Simulation summary

PBEsol predicts that PdAu4SnAs2 (Immm) (remark: doubtful: the cell and its end members may not have kept one structure) has an Au5SnAs2–Pd5SnAs2 mixing energy (Immm endmembers as reference) of -5.408 meV atom⁻¹.

rev-vdW-DF2 gives Pd3Au2SnAs2 (Cm) (remark: doubtful: it includes the strain energy of another functional's geometry) an Au5SnAs2–Pd5SnAs2 mixing energy (Immm endmembers as reference) of -10.29 meV atom⁻¹.